Computed values

With PBE, we obtain for W Σ5(310) with two B an EGB of -2.03 J/m^2 and a GB expansion of 0.469 Å.